According to PBEsol, CdHg2Zn3O6 (Cm, no. 8) has an average distance from the O site to its 4 nearest neighbors of 2.113 angstrom.